At the r²SCAN level, Cu6Pd2Sn3 [C2/m] shows an average nearest-neighbor distance around Pd (CN = 12) of 2.758 Å and an average nearest-neighbor distance around Cu (CN = 12) of 2.756 Å.